Calculated properties

When the (112) face of tribarium silicate in I4/mcm (half a layer of Ba termination above O, from the bulk band edges) is calculated with HSE, the ionization potential is 3.1 eV.
We ran r²SCAN on the (11-20) face of Cs3As5O9 in P31m (2 Cs termination above 2 O, from the bulk band edges) and found that its ionization potential is 4.3 eV.
We ran r²SCAN+U on the (11-23) face of terbium iron borate in R32 (half a layer of O termination above half a layer of Fe, B, 2 O, 2 O (out of 3 O), half a layer of B, Fe, 2 O, 2 O, B (out of BO) and 2 Fe, from the bulk band edges) (remark: 4f levels left out) and found that its ionization potential is 7.2 eV.
When the (110) face of ZnGeAsP in Cc (half a layer of As termination above Zn, As and Ge, from the bulk band edges) is calculated with HSE, the ionization potential is 4.7 eV.
When the (110) face of Sn2Zn2As3P in C2 (half a layer of As termination above Zn, As and Sn, from the bulk band edges) is calculated with HSE, the ionization potential is 4.7 eV.
When the (31-42) surface of NiSc7Br12 in R-3 (ending in Sc over NiSc5Br12, from the bulk band edges) is calculated with r²SCAN+rVV10, the ionization potential is 3.7 eV.
We ran r²SCAN on the (001) face of alpha-Sr2CuB2O6 (half a layer of Cu termination above O, from the bulk band edges) and found that its ionization potential is 5.0 eV.
When the (112) surface of scheelite-type AgTcO4 in I41/a (ending in O over O, O and O, from the bulk band edges) is calculated with HSE, the ionization potential is 8.2 eV.
When the (20-1) face of In2Sr2O5 in C2/m (half a layer of O termination above Sr, from the bulk band edges) is calculated with r²SCAN, the ionization potential is 3.4 eV.
When the (110) surface of Zn2Ti3O8 in C2/m (ending in O over O and Zn, from the bulk band edges) is calculated with r²SCAN, the ionization potential is 6.9 eV.
When the (010) face of Ge7Si25 in P1 (Ge2Si6 termination above Ge2Si6 and GeSi7, from the bulk band edges) is calculated with HSE, the ionization potential is 5.2 eV.
We ran HSE on the (110) face of potassium dihydrogen phosphate in Fdd2 (H termination above HO2, from the bulk band edges) and found that its ionization potential is 8.0 eV.
When the (0001) face of mazorite (barium phosphate) (Ba termination above 3 O, from the bulk band edges) is calculated with HSE, the ionization potential is 5.2 eV.
We ran r²SCAN on the (010) face of clinopyroxene calcium magnesium metasilicate (half a layer of O termination above Ca, from the bulk band edges) and found that its ionization potential is 7.7 eV.
When the (110) face of rock-salt cesium fluoride (half a layer of CsF termination above CsF, from the bulk band edges) is calculated with r²SCAN, the ionization potential is 5.8 eV.
We ran HSE on the (001) surface of Bi2P4O13 in C2/c (ending in BiO over 2 O, from the bulk band edges) and found that its ionization potential is 7.7 eV.
We ran r²SCAN on the (010) face of Mg2SrO3 in Immm (Mg2SrO3 termination above Mg2SrO3, from the bulk band edges) and found that its ionization potential is 5.0 eV.
We ran HSE on the (011) face of RbF·H2O in Pnma (H termination above O, H and Rb, from the bulk band edges) and found that its ionization potential is 7.1 eV.
We ran HSE on the (40-1) face of Sn2TeSe6 in C2/m (Se termination above Sn, from the bulk band edges) and found that its ionization potential is 5.7 eV.
We ran HSE on the (21-30) face of lanthanum phosphate in P6222 (O (out of LaPO6) termination above O, LaP (out of La2P2O2), O, 3 O (out of LaPO6), O, O, La2P2O (out of La2P2O2) and O, from the bulk band edges) and found that its ionization potential is 8.4 eV.
We ran r²SCAN on the (01-12) surface of delafossite CuScO2 in R-3m (ending in O over CuSc, from the bulk band edges) and found that its ionization potential is 4.8 eV.
When the (100) face of In2MgF4 in C2/c (In termination above F, from the bulk band edges) is calculated with HSE, the ionization potential is 4.0 eV.
We ran r²SCAN on the (001) face of GeS2O6 in P21/c (half a layer of O termination above S, O, O, Ge, O, O, S and 2 O, from the bulk band edges) and found that its ionization potential is 8.9 eV.
We ran HSE on the (010) face of Hg2MgTe3 in Cmc21 (Hg2MgTe3 termination above Hg2MgTe3, from the bulk band edges) and found that its ionization potential is 5.6 eV.
We ran r²SCAN+U on the (010) face of WLa3O7 in P21/m (2 O termination above LaW, from the bulk band edges) and found that its ionization potential is 4.1 eV.
We ran HSE on the (100) face of half-Heusler PtScSb (ScSb termination above Pt, from the bulk band edges) and found that its ionization potential is 3.8 eV.
When the (110) face of PtCoAgO4 in Imma (half a layer of Ag termination above O, from the bulk band edges) is calculated with HSE, the ionization potential is 6.0 eV.
We ran HSE on the (10-11) face of nickel trifluoride in R-3 (half a layer of Ni termination above F, from the bulk band edges) (remark: The electron affinity lies outside the usual range, so it may be wrong) and found that its ionization potential is 11.4 eV.
We ran r²SCAN on the (010) face of thortveitite-type indium disilicate (In termination above 2 O, from the bulk band edges) and found that its ionization potential is 7.1 eV.
We ran HSE on the (100) surface of spinel MnFe2O4 in Fd-3m (ending in half a plane of Mn over 2 O, from the bulk band edges) and found that its ionization potential is 5.4 eV.
We ran HSE on the (013) face of CoSm2BaO5 in Immm (CoO termination above O, from the bulk band edges) (remark: 4f levels left out) and found that its ionization potential is 4.8 eV.
When the (001) face of NaRbS in P4/nmm (Rb termination above S, from the bulk band edges) is calculated with HSE, the ionization potential is 3.4 eV.